Relaxed structures from a DFT study of the reaction O-H* + SiH3(NiPr2) → O-SiH3* + HNiPr2 (first ligand exchange) on hydroxylated wurtzite ZnO(10-10), with 3.0 terminal OH, 3.0 bridging OH and 3.0 H2O per nm²

They can include metastable forms and reference structures, such as a clean host or a free molecule. Learned potentials proposed many of the starting structures, and made any amorphous part.

A slab (C6H49NO80SiZn64), relaxed in r2SCAN+rVV10 with the first 88 atoms held:
201
Lattice="12.9027 0 0 0 10.3924 0 0 0 32.5" pbc="T T F"
H 1.854 4.167 6.003
H 8.318 4.17 6.008
H 1.847 9.373 6
H 8.319 9.37 6.008
H 6.069 4.037 6.57
H 12.515 4.037 6.569
H 6.075 9.238 6.571
H 12.517 9.236 6.568
O 1.286 4.003 6.761
O 5.088 4.026 6.765
O 7.744 4.007 6.762
O 11.533 4.026 6.764
O 1.282 9.206 6.76
O 5.092 9.226 6.764
O 7.747 9.205 6.763
O 11.533 9.224 6.76
H 4.942 3.122 7.176
H 11.389 3.121 7.174
H 4.946 8.321 7.171
H 11.388 8.32 7.169
H 1.544 2.453 7.562
H 7.999 2.456 7.565
H 1.546 7.647 7.561
H 8.002 7.651 7.565
O 4.84 1.925 8.349
O 11.291 1.925 8.347
Zn 1.596 5.087 8.326
Zn 8.048 5.091 8.327
O 4.841 7.121 8.347
O 11.292 7.121 8.347
Zn 1.595 10.286 8.326
Zn 8.048 10.287 8.33
Zn 4.858 0.016 8.388
Zn 11.307 0.016 8.384
O 1.598 1.899 8.387
O 8.049 1.902 8.389
Zn 4.857 5.212 8.388
Zn 11.308 5.212 8.388
O 1.599 7.095 8.386
O 8.051 7.097 8.39
Zn 3.285 2.573 9.286
Zn 6.37 2.577 9.334
Zn 9.738 2.574 9.289
Zn 12.822 2.575 9.333
O 3.223 4.545 9.29
O 9.675 4.546 9.292
Zn 3.287 7.769 9.285
Zn 6.372 7.772 9.333
Zn 9.739 7.77 9.288
Zn 12.823 7.772 9.332
O 3.223 9.742 9.289
O 9.676 9.742 9.292
O 0.008 4.541 9.365
O 6.46 4.542 9.366
O 0.007 9.737 9.365
O 6.46 9.737 9.367
O 3.217 1.942 11.145
O 9.669 1.943 11.146
O 3.217 7.139 11.144
O 9.669 7.139 11.147
O 0 1.941 11.18
O 6.451 1.942 11.181
Zn 0.002 5.164 11.217
Zn 3.221 5.161 11.169
Zn 6.453 5.164 11.218
Zn 9.673 5.161 11.171
O 0 7.138 11.18
O 6.451 7.138 11.181
Zn 0.001 10.359 11.217
Zn 3.221 10.357 11.169
Zn 6.452 10.36 11.218
Zn 9.673 10.357 11.171
Zn 1.617 2.58 12.08
Zn 4.825 2.575 12.082
Zn 8.068 2.58 12.08
Zn 11.278 2.576 12.082
O 1.624 4.546 12.136
O 4.824 4.545 12.131
O 8.075 4.546 12.136
O 11.277 4.545 12.132
Zn 1.617 7.776 12.079
Zn 4.826 7.771 12.081
Zn 8.068 7.777 12.08
Zn 11.279 7.772 12.082
O 1.623 9.742 12.136
O 4.824 9.74 12.131
O 8.075 9.743 12.136
O 11.276 9.74 12.132
O 1.595 1.964 13.953
O 4.838 1.961 13.957
O 8.051 1.961 13.951
O 11.299 1.959 13.958
Zn 1.606 5.191 13.99
Zn 4.833 5.181 13.985
Zn 8.06 5.191 13.986
Zn 11.299 5.183 13.985
O 1.593 7.16 13.953
O 4.838 7.153 13.952
O 8.051 7.159 13.95
O 11.3 7.156 13.96
Zn 1.605 10.386 13.99
Zn 4.837 10.381 13.983
Zn 8.06 10.386 13.988
Zn 11.296 10.379 13.985
Zn -0.001 2.582 14.922
Zn 3.213 2.585 14.877
Zn 6.449 2.579 14.909
Zn 9.67 2.581 14.873
O 0.004 4.561 14.942
O 3.215 4.557 14.911
O 6.453 4.555 14.916
O 9.675 4.554 14.895
Zn 0 7.775 14.931
Zn 3.214 7.781 14.873
Zn 6.445 7.777 14.903
Zn 9.671 7.779 14.872
O 0.002 9.754 14.936
O 3.219 9.754 14.904
O 6.451 9.754 14.922
O 9.674 9.751 14.9
O 3.204 1.956 16.725
O 9.662 1.956 16.721
Zn 9.746 5.189 16.738
O 3.21 7.163 16.718
O 9.658 7.154 16.72
Zn 9.749 10.383 16.746
O -0.001 1.963 16.801
O 6.449 1.957 16.784
Zn 3.294 5.202 16.757
Zn 6.382 5.189 16.77
Zn 12.838 5.196 16.802
O 0.001 7.168 16.816
O 6.443 7.16 16.775
Zn 3.297 10.383 16.751
Zn 6.38 10.378 16.781
Zn 12.83 10.381 16.796
Zn 4.817 2.628 17.683
Zn 11.264 2.628 17.697
O 1.619 4.528 17.724
O 4.835 4.531 17.711
O 8.067 4.511 17.68
O 11.277 4.536 17.725
Zn 8.063 7.7 17.745
Zn 4.818 7.826 17.7
Zn 11.257 7.823 17.712
O 1.618 9.72 17.704
O 4.832 9.738 17.736
O 8.067 9.707 17.689
O 11.276 9.734 17.738
Zn 1.624 2.513 17.766
Zn 8.07 2.506 17.752
Zn 1.632 7.706 17.789
H 8.104 5.07 18.502
H 1.661 10.262 18.532
H 8.115 10.26 18.513
H 1.669 5.054 18.561
H 4.732 0.547 18.908
H 11.175 0.544 18.916
H 4.77 5.719 18.886
H 11.128 5.702 18.88
O 8.374 1.427 19.323
O 11.025 1.448 19.324
O 4.594 1.455 19.315
O 4.622 6.62 19.3
O 8.324 6.609 19.315
O 10.969 6.603 19.301
O 1.936 1.462 19.354
O 2.008 6.668 19.353
H 3.612 1.476 19.514
H 10.041 1.461 19.51
H 3.619 6.636 19.458
H 9.987 6.616 19.492
H 7.721 6.762 20.046
H 12.681 8.328 20.031
H 7.797 1.596 20.072
H 1.384 1.687 20.108
H 3.26 9.069 20.148
H 1.711 7.067 20.19
H 0.367 9.906 20.583
C 12.64 9.054 20.846
H 11.612 9.415 20.92
C 3.643 9.118 21.17
H 4.28 8.248 21.332
H 4.261 10.014 21.255
H 12.23 6.453 21.632
H 1.883 10.039 21.907
N 1.601 7.991 22.071
C 0.173 8.38 22.145
H 1.501 5.345 22.153
C 2.5 9.175 22.171
C 12.169 7.192 22.432
H 11.133 7.531 22.481
H 3.615 6.424 22.56
Si 2.155 6.507 22.796
H 0.057 9.101 22.97
H 12.406 6.713 23.385
C 3.009 9.403 23.594
H 3.541 10.354 23.661
H 3.706 8.615 23.894
H 1.925 6.401 24.266
H 2.185 9.421 24.309

A slab (C6H49NO80SiZn64), relaxed in r2SCAN+rVV10 with the first 88 atoms held:
201
Lattice="12.9027 0 0 0 10.3924 0 0 0 32.5" pbc="T T F"
H 1.854 4.167 6.003
H 8.318 4.17 6.008
H 1.847 9.373 6
H 8.319 9.37 6.008
H 6.069 4.037 6.57
H 12.515 4.037 6.569
H 6.075 9.238 6.571
H 12.517 9.236 6.568
O 1.286 4.003 6.761
O 5.088 4.026 6.765
O 7.744 4.007 6.762
O 11.533 4.026 6.764
O 1.282 9.206 6.76
O 5.092 9.226 6.764
O 7.747 9.205 6.763
O 11.533 9.224 6.76
H 4.942 3.122 7.176
H 11.389 3.121 7.174
H 4.946 8.321 7.171
H 11.388 8.32 7.169
H 1.544 2.453 7.562
H 7.999 2.456 7.565
H 1.546 7.647 7.561
H 8.002 7.651 7.565
O 4.84 1.925 8.349
O 11.291 1.925 8.347
Zn 1.596 5.087 8.326
Zn 8.048 5.091 8.327
O 4.841 7.121 8.347
O 11.292 7.121 8.347
Zn 1.595 10.286 8.326
Zn 8.048 10.287 8.33
Zn 4.858 0.016 8.388
Zn 11.307 0.016 8.384
O 1.598 1.899 8.387
O 8.049 1.902 8.389
Zn 4.857 5.212 8.388
Zn 11.308 5.212 8.388
O 1.599 7.095 8.386
O 8.051 7.097 8.39
Zn 3.285 2.573 9.286
Zn 6.37 2.577 9.334
Zn 9.738 2.574 9.289
Zn 12.822 2.575 9.333
O 3.223 4.545 9.29
O 9.675 4.546 9.292
Zn 3.287 7.769 9.285
Zn 6.372 7.772 9.333
Zn 9.739 7.77 9.288
Zn 12.823 7.772 9.332
O 3.223 9.742 9.289
O 9.676 9.742 9.292
O 0.008 4.541 9.365
O 6.46 4.542 9.366
O 0.007 9.737 9.365
O 6.46 9.737 9.367
O 3.217 1.942 11.145
O 9.669 1.943 11.146
O 3.217 7.139 11.144
O 9.669 7.139 11.147
O 0 1.941 11.18
O 6.451 1.942 11.181
Zn 0.002 5.164 11.217
Zn 3.221 5.161 11.169
Zn 6.453 5.164 11.218
Zn 9.673 5.161 11.171
O 0 7.138 11.18
O 6.451 7.138 11.181
Zn 0.001 10.359 11.217
Zn 3.221 10.357 11.169
Zn 6.452 10.36 11.218
Zn 9.673 10.357 11.171
Zn 1.617 2.58 12.08
Zn 4.825 2.575 12.082
Zn 8.068 2.58 12.08
Zn 11.278 2.576 12.082
O 1.624 4.546 12.136
O 4.824 4.545 12.131
O 8.075 4.546 12.136
O 11.277 4.545 12.132
Zn 1.617 7.776 12.079
Zn 4.826 7.771 12.081
Zn 8.068 7.777 12.08
Zn 11.279 7.772 12.082
O 1.623 9.742 12.136
O 4.824 9.74 12.131
O 8.075 9.743 12.136
O 11.276 9.74 12.132
O 1.595 1.962 13.952
O 4.844 1.957 13.952
O 8.051 1.963 13.952
O 11.295 1.96 13.958
Zn 1.606 5.191 13.989
Zn 4.839 5.185 13.983
Zn 8.058 5.19 13.989
Zn 11.294 5.183 13.984
O 1.596 7.16 13.953
O 4.841 7.156 13.957
O 8.049 7.159 13.953
O 11.296 7.156 13.957
Zn 1.608 10.385 13.991
Zn 4.839 10.377 13.984
Zn 8.061 10.387 13.989
Zn 11.295 10.379 13.985
Zn 3.218 2.584 14.866
Zn 6.448 2.58 14.909
Zn 9.67 2.583 14.875
Zn 12.9 2.578 14.921
O 0.002 4.557 14.932
O 3.22 4.557 14.902
O 6.452 4.558 14.927
O 9.672 4.556 14.901
Zn 3.216 7.779 14.878
Zn 6.448 7.775 14.915
Zn 9.67 7.78 14.874
Zn 12.901 7.778 14.919
O 0.002 9.756 14.935
O 3.221 9.75 14.904
O 6.454 9.752 14.924
O 9.674 9.752 14.903
O 3.221 1.961 16.708
O 9.66 1.96 16.724
Zn 3.299 5.187 16.749
Zn 9.749 5.193 16.744
O 3.21 7.151 16.726
O 9.663 7.158 16.724
Zn 9.752 10.387 16.747
O 6.447 1.963 16.784
O 12.895 1.969 16.802
Zn 6.377 5.186 16.785
Zn 12.832 5.185 16.791
O 6.445 7.158 16.793
O 12.898 7.158 16.796
Zn 3.301 10.388 16.752
Zn 6.382 10.383 16.781
Zn 12.836 10.386 16.797
Zn 8.067 2.51 17.749
Zn 4.818 2.63 17.697
Zn 11.26 2.632 17.705
O 1.619 4.514 17.696
O 4.83 4.541 17.739
O 8.068 4.516 17.69
O 11.276 4.543 17.735
Zn 4.813 7.826 17.7
Zn 11.268 7.832 17.699
O 1.619 9.708 17.69
O 4.836 9.733 17.73
O 8.07 9.71 17.689
O 11.281 9.741 17.74
Zn 1.632 2.503 17.755
Zn 1.622 7.707 17.761
Zn 8.071 7.703 17.755
H 1.66 5.062 18.523
H 8.118 5.07 18.513
H 1.684 10.273 18.511
H 8.112 10.264 18.512
H 4.765 0.55 18.916
H 11.156 0.541 18.924
H 4.723 5.735 18.914
H 11.179 5.742 18.904
O 1.994 1.393 19.276
O 8.349 1.43 19.324
O 10.99 1.445 19.327
O 4.592 1.45 19.32
O 1.922 6.634 19.337
O 4.58 6.639 19.328
O 8.378 6.624 19.326
O 11.034 6.643 19.323
H 3.583 1.44 19.443
H 10.003 1.451 19.502
H 3.598 6.657 19.521
H 10.051 6.657 19.512
H 0.015 3.322 19.88
H 1.548 1.625 20.117
H 7.758 1.59 20.064
H 1.35 6.831 20.084
H 7.799 6.79 20.074
H 2.688 3.737 20.592
C 12.715 3.809 20.836
H 11.701 4.211 20.79
H 0.497 4.648 20.948
H 12.684 10.18 21.181
C 2.866 3.731 21.669
H 11.973 2.115 21.834
H 3.932 3.895 21.833
H 3.137 1.646 21.867
N 1.111 1.932 21.921
C 12.815 2.805 21.984
H 2.333 4.572 22.115
H 2.029 9.888 22.077
Si 0.758 0.253 22.196
C 2.469 2.4 22.299
C 12.598 3.494 23.33
H 11.615 3.97 23.343
H 0.438 4.274 23.503
H 0.17 10.369 23.539
C 2.739 2.409 23.806
H 3.806 2.557 23.987
H 12.646 2.782 24.155
H 2.453 1.46 24.266
H 2.2 3.208 24.316

A slab (C6H49NO80SiZn64), relaxed in r2SCAN+rVV10 with the first 88 atoms held:
201
Lattice="12.9027 0 0 0 10.3924 0 0 0 32.5" pbc="T T F"
H 1.854 4.167 6.003
H 8.318 4.17 6.008
H 1.847 9.373 6
H 8.319 9.37 6.009
H 6.069 4.037 6.57
H 12.515 4.037 6.569
H 6.075 9.238 6.571
H 12.516 9.236 6.568
O 1.286 4.004 6.761
O 5.088 4.026 6.765
O 7.744 4.007 6.762
O 11.533 4.026 6.764
O 1.282 9.206 6.76
O 5.092 9.226 6.764
O 7.748 9.205 6.763
O 11.533 9.224 6.76
H 4.942 3.122 7.176
H 11.389 3.121 7.174
H 4.946 8.321 7.171
H 11.388 8.32 7.169
H 1.544 2.453 7.562
H 7.999 2.456 7.565
H 1.546 7.647 7.561
H 8.002 7.651 7.565
O 4.84 1.925 8.349
O 11.291 1.925 8.347
Zn 1.596 5.087 8.326
Zn 8.048 5.091 8.327
O 4.842 7.121 8.347
O 11.292 7.121 8.347
Zn 1.596 10.286 8.326
Zn 8.048 10.287 8.33
Zn 4.858 0.016 8.388
Zn 11.308 0.016 8.384
O 1.598 1.9 8.387
O 8.049 1.902 8.39
Zn 4.858 5.212 8.388
Zn 11.308 5.212 8.388
O 1.599 7.095 8.386
O 8.051 7.097 8.39
Zn 3.285 2.573 9.286
Zn 6.37 2.577 9.334
Zn 9.738 2.574 9.288
Zn 12.822 2.575 9.333
O 3.223 4.545 9.29
O 9.675 4.546 9.292
Zn 3.287 7.769 9.285
Zn 6.372 7.772 9.333
Zn 9.739 7.77 9.288
Zn 12.823 7.772 9.332
O 3.223 9.742 9.289
O 9.676 9.742 9.292
O 0.008 4.541 9.365
O 6.46 4.542 9.366
O 0.007 9.737 9.365
O 6.46 9.737 9.367
O 3.217 1.942 11.145
O 9.669 1.943 11.146
O 3.217 7.139 11.144
O 9.669 7.139 11.147
O 0 1.941 11.18
O 6.451 1.942 11.182
Zn 0.002 5.164 11.217
Zn 3.221 5.161 11.169
Zn 6.453 5.164 11.218
Zn 9.673 5.161 11.171
O 0 7.138 11.18
O 6.451 7.138 11.181
Zn 0.001 10.359 11.217
Zn 3.221 10.357 11.169
Zn 6.452 10.36 11.218
Zn 9.673 10.357 11.171
Zn 1.617 2.58 12.08
Zn 4.825 2.576 12.082
Zn 8.068 2.58 12.08
Zn 11.278 2.576 12.082
O 1.624 4.546 12.136
O 4.824 4.545 12.131
O 8.075 4.546 12.136
O 11.277 4.545 12.132
Zn 1.617 7.776 12.079
Zn 4.826 7.771 12.081
Zn 8.068 7.777 12.08
Zn 11.279 7.772 12.082
O 1.624 9.742 12.136
O 4.824 9.74 12.131
O 8.075 9.743 12.136
O 11.276 9.74 12.132
O 1.595 1.963 13.953
O 4.84 1.96 13.956
O 8.052 1.963 13.953
O 11.297 1.959 13.958
Zn 1.606 5.189 13.99
Zn 4.838 5.183 13.983
Zn 8.06 5.191 13.987
Zn 11.295 5.184 13.984
O 1.593 7.159 13.952
O 4.838 7.155 13.952
O 8.049 7.159 13.951
O 11.296 7.157 13.958
Zn 1.604 10.387 13.99
Zn 4.837 10.38 13.983
Zn 8.06 10.387 13.989
Zn 11.296 10.38 13.985
Zn -0.001 2.58 14.924
Zn 3.215 2.582 14.879
Zn 6.448 2.579 14.912
Zn 9.672 2.58 14.877
O 0 4.559 14.934
O 3.221 4.554 14.899
O 6.454 4.555 14.919
O 9.673 4.553 14.898
Zn 3.214 7.781 14.872
Zn 6.445 7.778 14.906
Zn 9.669 7.781 14.87
Zn 12.901 7.775 14.925
O 0.001 9.754 14.937
O 3.219 9.754 14.903
O 6.453 9.755 14.923
O 9.675 9.754 14.905
O 3.207 1.955 16.725
O 9.669 1.959 16.728
Zn 3.301 5.196 16.745
Zn 9.746 5.19 16.738
O 3.208 7.161 16.716
O 9.655 7.156 16.718
O 6.448 1.962 16.79
O 12.899 1.964 16.803
Zn 6.38 5.186 16.776
Zn 12.84 5.189 16.796
O 6.439 7.159 16.778
O 12.893 7.164 16.806
Zn 3.296 10.383 16.751
Zn 6.378 10.382 16.782
Zn 9.755 10.387 16.751
Zn 12.835 10.383 16.797
Zn 4.813 2.629 17.695
Zn 11.271 2.633 17.708
O 1.623 4.517 17.683
O 4.834 4.536 17.722
O 8.068 4.512 17.683
O 11.277 4.543 17.733
Zn 8.06 7.706 17.741
Zn 4.811 7.827 17.697
Zn 11.256 7.827 17.701
O 1.618 9.709 17.703
O 4.832 9.736 17.733
O 8.07 9.712 17.687
O 11.282 9.737 17.749
Zn 1.625 2.52 17.77
Zn 8.072 2.505 17.755
Zn 1.623 7.699 17.778
H 1.704 5.099 18.497
H 8.105 5.068 18.506
H 1.668 10.266 18.524
H 8.118 10.263 18.513
H 4.733 0.541 18.911
H 11.181 0.541 18.917
H 4.76 5.738 18.906
H 11.116 5.714 18.875
O 1.937 1.439 19.334
O 4.591 1.445 19.322
O 8.383 1.429 19.326
O 11.036 1.443 19.336
O 1.98 6.572 19.286
O 4.605 6.639 19.316
O 8.327 6.62 19.314
O 10.957 6.615 19.299
H 3.608 1.461 19.516
H 10.051 1.457 19.521
H 3.61 6.636 19.483
H 9.969 6.632 19.48
H 0.064 4.817 20.045
H 7.731 6.782 20.05
H 1.379 1.62 20.095
H 7.8 1.588 20.073
H 1.454 6.67 20.105
H 1.374 8.939 20.467
H 12.069 7.824 20.982
H 0.099 10.025 21.043
C 0.207 4.467 21.067
H 12.475 3.589 21.214
H 1.251 4.163 21.186
C 0.753 9.198 21.327
H 11.722 5.882 21.83
C 12.798 8.021 21.775
N 0.686 6.771 21.902
H 3.141 7.743 21.949
C 12.739 5.559 22.07
H 1.415 9.553 22.122
H 2.818 5.426 22.537
Si 2.255 6.791 22.655
H 11.456 9.295 22.893
C 12.033 8.381 23.048
H 11.336 7.594 23.337
C 12.739 5.005 23.495
H 11.998 4.209 23.591
H 0.809 4.575 23.75
H 12.723 8.551 23.879
H 2.252 7.163 24.1
H 12.509 5.78 24.227

A slab (H34O80SiZn64), relaxed in r2SCAN+rVV10 with the first 88 atoms held:
179
Lattice="12.9027 0 0 0 10.3924 0 0 0 32.5" pbc="T T F"
H 1.854 4.167 6.003
H 8.318 4.17 6.008
H 1.847 9.373 6
H 8.319 9.37 6.008
H 6.069 4.037 6.57
H 12.515 4.037 6.569
H 6.075 9.238 6.571
H 12.517 9.236 6.568
O 1.286 4.003 6.761
O 5.088 4.026 6.765
O 7.744 4.007 6.762
O 11.533 4.026 6.764
O 1.282 9.206 6.76
O 5.092 9.226 6.764
O 7.747 9.205 6.763
O 11.533 9.224 6.76
H 4.942 3.122 7.176
H 11.389 3.121 7.174
H 4.946 8.321 7.171
H 11.388 8.32 7.169
H 1.544 2.453 7.562
H 7.999 2.456 7.565
H 1.546 7.647 7.561
H 8.002 7.651 7.565
O 4.84 1.925 8.349
O 11.291 1.925 8.347
Zn 1.596 5.087 8.326
Zn 8.048 5.091 8.327
O 4.841 7.121 8.347
O 11.292 7.121 8.347
Zn 1.595 10.286 8.326
Zn 8.048 10.287 8.33
Zn 4.858 0.016 8.388
Zn 11.307 0.016 8.384
O 1.598 1.899 8.387
O 8.049 1.902 8.389
Zn 4.857 5.212 8.388
Zn 11.308 5.212 8.388
O 1.599 7.095 8.386
O 8.051 7.097 8.39
Zn 3.285 2.573 9.286
Zn 6.37 2.577 9.334
Zn 9.738 2.574 9.289
Zn 12.822 2.575 9.333
O 3.223 4.545 9.29
O 9.675 4.546 9.292
Zn 3.287 7.769 9.285
Zn 6.372 7.772 9.333
Zn 9.739 7.77 9.288
Zn 12.823 7.772 9.332
O 3.223 9.742 9.289
O 9.676 9.742 9.292
O 0.008 4.541 9.365
O 6.46 4.542 9.366
O 0.007 9.737 9.365
O 6.46 9.737 9.367
O 3.217 1.942 11.145
O 9.669 1.943 11.146
O 3.217 7.139 11.144
O 9.669 7.139 11.147
O 0 1.941 11.18
O 6.451 1.942 11.181
Zn 0.002 5.164 11.217
Zn 3.221 5.161 11.169
Zn 6.453 5.164 11.218
Zn 9.673 5.161 11.171
O 0 7.138 11.18
O 6.451 7.138 11.181
Zn 0.001 10.359 11.217
Zn 3.221 10.357 11.169
Zn 6.452 10.36 11.218
Zn 9.673 10.357 11.171
Zn 1.617 2.58 12.08
Zn 4.825 2.575 12.082
Zn 8.068 2.58 12.08
Zn 11.278 2.576 12.082
O 1.624 4.546 12.136
O 4.824 4.545 12.131
O 8.075 4.546 12.136
O 11.277 4.545 12.132
Zn 1.617 7.776 12.079
Zn 4.826 7.771 12.081
Zn 8.068 7.777 12.08
Zn 11.279 7.772 12.082
O 1.623 9.742 12.136
O 4.824 9.74 12.131
O 8.075 9.743 12.136
O 11.276 9.74 12.132
O 1.594 1.961 13.951
O 4.841 1.962 13.957
O 8.051 1.967 13.954
O 11.295 1.957 13.956
Zn 1.599 5.181 13.992
Zn 4.839 5.194 13.979
Zn 8.062 5.192 13.984
Zn 11.295 5.177 13.992
O 1.603 7.153 13.952
O 4.853 7.163 13.956
O 8.045 7.16 13.954
O 11.289 7.151 13.953
Zn 1.599 10.384 13.991
Zn 4.837 10.383 13.982
Zn 8.066 10.391 13.987
Zn 11.298 10.377 13.987
Zn 3.208 2.584 14.87
Zn 6.45 2.572 14.909
Zn 9.676 2.582 14.88
Zn 12.899 2.586 14.928
O 3.236 4.557 14.899
O 6.446 4.554 14.93
O 9.664 4.555 14.904
O 12.9 4.56 14.932
Zn 3.224 7.782 14.866
Zn 6.453 7.8 14.913
Zn 9.669 7.778 14.878
Zn 12.895 7.754 14.919
O 0.002 9.735 14.927
O 3.22 9.754 14.9
O 6.455 9.774 14.93
O 9.673 9.75 14.901
Zn 3.295 0.001 16.745
O 3.214 1.968 16.719
O 9.655 1.952 16.724
Zn 3.116 5.189 16.737
Zn 6.461 5.242 16.738
Zn 9.77 5.194 16.748
O 3.227 7.153 16.715
O 9.654 7.155 16.723
Zn 9.757 10.38 16.749
O 12.897 1.947 16.79
O 6.443 1.985 16.802
Zn 12.899 5.127 16.85
O 12.899 7.136 16.794
O 6.454 7.183 16.794
Zn 6.385 10.384 16.795
Zn 12.833 10.382 16.785
Zn 4.802 2.546 17.695
Zn 11.274 2.618 17.702
O 1.62 4.521 17.734
O 4.834 4.542 17.705
O 8.058 4.519 17.7
O 11.276 4.522 17.724
Zn 1.614 7.734 17.688
Zn 4.806 7.824 17.723
Zn 11.274 7.811 17.705
O 1.624 9.711 17.688
O 4.829 9.747 17.732
O 8.069 9.72 17.699
O 11.285 9.72 17.726
Zn 8.086 2.513 17.768
Zn 1.609 2.597 17.772
Zn 8.083 7.723 17.78
H 4.785 5.09 18.524
H 8.128 5.082 18.521
H 1.673 10.293 18.502
H 8.12 10.28 18.521
H 11.182 0.521 18.909
H 1.731 5.685 18.903
H 11.21 5.722 18.916
H 4.717 0.54 18.953
O 1.929 1.397 19.275
O 4.547 1.446 19.349
O 8.368 1.418 19.326
O 11.037 1.426 19.318
O 1.889 6.595 19.313
O 8.407 6.595 19.309
O 11.048 6.627 19.312
O 4.594 6.725 19.342
H 3.547 1.445 19.498
H 10.059 1.439 19.519
H 2.868 6.622 19.471
H 10.063 6.625 19.487
H 1.378 1.545 20.049
H 7.805 1.577 20.087
H 7.934 6.792 20.122
H 6.228 8.304 20.554
Si 5.29 7.153 20.748
H 6.098 6.034 21.315
H 4.281 7.553 21.764

A slab (H34O80SiZn64), relaxed in r2SCAN+rVV10 with the first 88 atoms held:
179
Lattice="12.9027 0 0 0 10.3924 0 0 0 32.5" pbc="T T F"
H 1.854 4.167 6.003
H 8.318 4.17 6.008
H 1.847 9.373 6
H 8.319 9.37 6.008
H 6.069 4.037 6.57
H 12.515 4.037 6.569
H 6.075 9.238 6.571
H 12.517 9.236 6.568
O 1.286 4.003 6.761
O 5.088 4.026 6.765
O 7.744 4.007 6.762
O 11.533 4.026 6.764
O 1.282 9.206 6.76
O 5.092 9.226 6.764
O 7.747 9.205 6.763
O 11.533 9.224 6.76
H 4.942 3.122 7.176
H 11.389 3.121 7.174
H 4.946 8.321 7.171
H 11.388 8.32 7.169
H 1.544 2.453 7.562
H 7.999 2.456 7.565
H 1.546 7.647 7.561
H 8.002 7.651 7.565
O 4.84 1.925 8.349
O 11.291 1.925 8.347
Zn 1.596 5.087 8.326
Zn 8.048 5.091 8.327
O 4.841 7.121 8.347
O 11.292 7.121 8.347
Zn 1.595 10.286 8.326
Zn 8.048 10.287 8.33
Zn 4.858 0.016 8.388
Zn 11.307 0.016 8.384
O 1.598 1.899 8.387
O 8.049 1.902 8.389
Zn 4.857 5.212 8.388
Zn 11.308 5.212 8.388
O 1.599 7.095 8.386
O 8.051 7.097 8.39
Zn 3.285 2.573 9.286
Zn 6.37 2.577 9.334
Zn 9.738 2.574 9.289
Zn 12.822 2.575 9.333
O 3.223 4.545 9.29
O 9.675 4.546 9.292
Zn 3.287 7.769 9.285
Zn 6.372 7.772 9.333
Zn 9.739 7.77 9.288
Zn 12.823 7.772 9.332
O 3.223 9.742 9.289
O 9.676 9.742 9.292
O 0.008 4.541 9.365
O 6.46 4.542 9.366
O 0.007 9.737 9.365
O 6.46 9.737 9.367
O 3.217 1.942 11.145
O 9.669 1.943 11.146
O 3.217 7.139 11.144
O 9.669 7.139 11.147
O 0 1.941 11.18
O 6.451 1.942 11.181
Zn 0.002 5.164 11.217
Zn 3.221 5.161 11.169
Zn 6.453 5.164 11.218
Zn 9.673 5.161 11.171
O 0 7.138 11.18
O 6.451 7.138 11.181
Zn 0.001 10.359 11.217
Zn 3.221 10.357 11.169
Zn 6.452 10.36 11.218
Zn 9.673 10.357 11.171
Zn 1.617 2.58 12.08
Zn 4.825 2.575 12.082
Zn 8.068 2.58 12.08
Zn 11.278 2.576 12.082
O 1.624 4.546 12.136
O 4.824 4.545 12.131
O 8.075 4.546 12.136
O 11.277 4.545 12.132
Zn 1.617 7.776 12.079
Zn 4.826 7.771 12.081
Zn 8.068 7.777 12.08
Zn 11.279 7.772 12.082
O 1.623 9.742 12.136
O 4.824 9.74 12.131
O 8.075 9.743 12.136
O 11.276 9.74 12.132
O 8.046 7.158 13.948
O 11.286 7.153 13.948
O 1.602 1.96 13.952
O 4.835 1.962 13.958
O 8.049 1.966 13.953
O 11.295 1.957 13.955
Zn 1.61 5.184 13.992
Zn 4.833 5.189 13.984
Zn 8.057 5.191 13.983
Zn 11.292 5.18 13.987
O 1.616 7.156 13.955
O 4.841 7.16 13.961
Zn 1.61 10.383 13.992
Zn 4.829 10.381 13.985
Zn 8.064 10.391 13.987
Zn 11.295 10.378 13.986
Zn 0 2.578 14.92
Zn 3.21 2.589 14.883
Zn 6.446 2.567 14.912
Zn 9.673 2.58 14.876
O 6.447 4.547 14.924
O -0.001 4.552 14.912
O 3.232 4.565 14.923
O 9.665 4.553 14.897
Zn 3.226 7.77 14.907
Zn 6.451 7.801 14.902
Zn 9.665 7.78 14.871
Zn 12.899 7.768 14.891
O 0.004 9.748 14.926
O 3.219 9.744 14.915
O 6.452 9.775 14.925
O 9.672 9.752 14.904
O 3.21 1.962 16.73
O 9.658 1.959 16.725
Zn 6.453 5.242 16.736
Zn 9.759 5.19 16.737
O 9.659 7.151 16.715
Zn 12.837 0.001 16.784
O 6.445 1.97 16.802
O 12.9 1.959 16.792
Zn 12.897 5.135 16.804
Zn 3.137 5.185 16.78
O 12.892 7.14 16.752
O 3.216 7.156 16.775
O 6.471 7.183 16.766
Zn 3.297 10.385 16.761
Zn 6.384 10.369 16.794
Zn 9.754 10.386 16.752
Zn 4.808 2.544 17.704
Zn 11.275 2.628 17.698
O 4.842 4.52 17.688
O 8.062 4.524 17.699
O 11.282 4.538 17.718
Zn 1.601 7.732 17.692
Zn 11.272 7.82 17.656
O 1.616 9.709 17.704
O 4.833 9.728 17.738
O 8.072 9.711 17.698
O 11.287 9.727 17.726
Zn 8.08 2.514 17.765
Zn 1.612 2.605 17.779
O 1.602 4.539 17.75
Zn 8.082 7.702 17.78
Zn 4.839 7.807 17.774
H 4.838 5.131 18.494
H 8.144 5.094 18.515
H 1.666 10.295 18.515
H 8.122 10.268 18.521
H 1.492 5.621 18.845
H 11.221 5.696 18.828
H 11.184 0.538 18.915
H 4.716 0.524 18.956
O 4.879 6.559 19.238
O 1.922 1.404 19.282
O 4.549 1.431 19.349
O 8.377 1.428 19.327
O 11.035 1.442 19.319
O 1.416 6.54 19.319
O 8.464 6.617 19.323
O 11.14 6.6 19.284
H 3.552 1.436 19.503
H 10.053 1.454 19.513
H 10.171 6.639 19.531
H 0.53 6.574 19.709
H 1.38 1.558 20.06
H 7.819 1.592 20.091
H 7.882 6.757 20.077
Si 4.803 6.877 20.823
H 3.998 8.098 21.113
H 6.171 7.128 21.385
H 4.228 5.731 21.577
